According to r2SCAN meta-GGA, tetragonal Ca₅Mg₄In (space group P4/mmm) has a shear modulus of 17.6 GPa, a Young's modulus of 43.9 GPa, a Poisson ratio of 0.24, a density of 2.24 g/cm³, a hydrostatic bulk modulus of 28.6 GPa and a universal anisotropy index of 3.0.